First-principles data

| compound | case | method | remark | result |
|---|---|---|---|---|
| bare Cu(111) slab | reaction BuSH → SBu* + H* (by S-H scission; BuSH = butanethiol), 0.88 nm² periodic slab, gas held at 10 Pa | transition-state theory on r2SCAN+rVV10 | this method missed its lab check on sticking probabilities; assumes that the H is carried off | log10 of the net rate per site in s⁻¹, ignoring competing reactions (150 °C) 4.4; log10 of the net rate per site in s⁻¹, ignoring competing reactions (250 °C) 4.4; log10 of the net rate per site in s⁻¹, ignoring competing reactions (350 °C) 4.3; log10 of the net rate per site in s⁻¹, ignoring competing reactions (450 °C) 4.3 |
| amorphous SiO₂ surface bearing 4.1 OH groups per nm² | reaction [C2H3O2]* + Hf(NO3)4 → NO3* + [C2H3O2]Hf(NO3)3 at a full inhibitor layer of acetic acid (bound by AcOH + OH* → C2H3O2* + H2O; 3.4 per nm²), less one molecule per cell,, 1.45 nm² periodic slab, gas held at 10 Pa | transition-state theory on rev-vdW-DF2//r2SCAN+rVV10 | not checked against measurements; one patch of a glass that a learned potential made; the slab has a lower form; with estimated vibrations | log10 of the net rate per site in s⁻¹, ignoring competing reactions (150 °C) -13.7; log10 of the net rate per site in s⁻¹, ignoring competing reactions (250 °C) -11.6; log10 of the net rate per site in s⁻¹, ignoring competing reactions (350 °C) -10.2 |
| amorphous Al₂O₃ surface bearing 7.2 OH groups per nm² | reaction O-H* + GaMe3 → O-GaMe2* + CH4 (GaMe3 = trimethylgallium) at a full inhibitor layer of aniline (bound by aniline + OH* → C6H6N* + H2O; 4.5 per nm²), less one molecule per cell,, 1.11 nm² periodic slab, gas held at 10 Pa | transition-state theory on HSE06-D3(BJ)//r2SCAN+rVV10 | not checked against measurements; a higher saddle may lie on the way; one patch of a glass that a learned potential made; the slab has a lower form; with estimated vibrations | log10 of the net rate per site in s⁻¹, ignoring competing reactions (150 °C) -8.3; log10 of the net rate per site in s⁻¹, ignoring competing reactions (250 °C) -7.4; log10 of the net rate per site in s⁻¹, ignoring competing reactions (350 °C) -6.7 |
| a-Si₃N₄ with an areal density of 4.3 per nm² for NH₂ and 4.3 per nm² for NH | reaction [C5H7O2]* + Hf(MeCp)2Me2 → Me* + [C5H7O2]Hf(MeCp)2Me (Hf(MeCp)2Me2 = dimethylbis(methylcyclopentadienyl)hafnium) at a full inhibitor layer of acetylacetone (enol) (bound by Hacac + NH2* → C5H7O2* + NH3; 3.4 per nm²), less one molecule per cell,, 1.16 nm² periodic slab, gas held at 10 Pa | transition-state theory on ωB97M-V//r2SCAN+rVV10 | not checked against measurements; from a constrained structure, not a true saddle; its edge-sharing tetrahedra may be unusually reactive; one patch of a glass that a learned potential made; the final products' energy is unknown; the slab has a lower form; with estimated vibrations | log10 of the net rate per site in s⁻¹, ignoring competing reactions (150 °C) -42.3; log10 of the net rate per site in s⁻¹, ignoring competing reactions (250 °C) -34.8; log10 of the net rate per site in s⁻¹, ignoring competing reactions (350 °C) -29.7 |